First-principles data

r²SCAN+rVV10//rev-vdW-DF2 gives Al(CH3CH(CH2)CH3)Cp adsorbed on Al-terminated θ-CuAl2(001) (remark: the same calculation in rev-vdW-DF2 missed its lab check; a bond is so stretched that an adsorbate may be little more than its pieces) a formation energy (against Al(s), CH4(g) and H2(g)) of 8.44 eV.
optB88-vdW//rev-vdW-DF2 gives the CH$_{3}$C(O)O/Ru(10$\bar{1}$1) adsorption system (remark: the same calculation in rev-vdW-DF2 missed its lab check) a formation energy (against CH4(g), H2O(g) and H2(g)) of 0.65 eV.
optB88-vdW//rev-vdW-DF2 predicts that Mo(NH$_{2}$)F$_{6}$* on the Mo/N-terminated β-Mo$_{2}$N(001) surface (remark: the same calculation in rev-vdW-DF2 missed its lab check) has a formation energy (against Mo(s), HF(g), NH3(g) and H2(g)) of -6.56 eV.
rev-vdW-DF2 gives the IrF/Ir(111) adsorption system (remark: this method missed its lab check) a formation energy (against Ir(s), HF(g) and H2(g)) of 0.70 eV.
r²SCAN+rVV10//rev-vdW-DF2 gives the Al(CH$_{3}$)/Mo(321) adsorption system (remark: the same calculation in rev-vdW-DF2 missed its lab check) a formation energy (against Al(s), CH4(g) and H2(g)) of -1.28 eV.
DD-PBE0 gives nitrogen substituting for oxygen in amorphous indium zinc oxide with In:Zn = 2:1 (O site, d(In–O) = 2.09, 2.09, 2.12 Å in the defect-free cell, E$_{F}$ = E$_{CBM}$, chemical potentials from ½N$_{2}$ and ½O$_{2}$) (remark: a learned potential made the glass; not checked against measurements, and a related check on crystals missed; a single hole may be bound too weakly; one site in one model) a formation energy (charge 0) of 4.55 eV.
r2SCAN meta-GGA gives interstitial Cl in non-crystalline In-Zn oxide of metal ratio In:Zn = 1:3 (E$_{F}$ = E$_{CBM}$, with respect to ½Cl$_{2}$, site geometry at charge -1: chloride ion, d(Cl–Zn) = 2.23 and 2.63 Å) (remark: a learned potential made the glass; not checked against measurements; one site in one model) a formation energy (charge -1) of -0.31 eV.
r2SCAN meta-GGA predicts that a neutral Ti vacancy in RuTi [Pm-3m] (remark: not checked against measurements) has a formation energy (against bulk Ti) of 3.86 eV.
r²SCAN+rVV10//rev-vdW-DF2 predicts that Rh(PF3) adsorbed on Rh(111) precovered with 3.0 PF3 per nm² (1.01 nm² cell) (remark: the same calculation in rev-vdW-DF2 missed its lab check on clean surfaces; the slab's lower magnetic state isn't used) has a formation energy (against Rh(s), HF(g), PH3(g) and H2(g)) of -2.07 eV.
rev-vdW-DF2 predicts that TaNI4 adsorbed on N-terminated ε-TaN(10-11) (remark: this method missed its lab check) has a formation energy (against Ta(s), HI(g), NH3(g) and H2(g)) of -8.92 eV.
optB88-vdW//rev-vdW-DF2 gives W(CH$_{2}$)(CH$_{3}$) on tetragonal WSi$_{2}$(112) with Si termination (remark: the same calculation in rev-vdW-DF2 missed its lab check) a formation energy (against W(s), CH4(g) and H2(g)) of 1.36 eV.
RPBE//rev-vdW-DF2 gives CH3CH2CH adsorbed on Si-terminated Mo3Si(110) (remark: the same calculation in rev-vdW-DF2 missed its lab check) a formation energy (against CH4(g) and H2(g)) of 2.93 eV.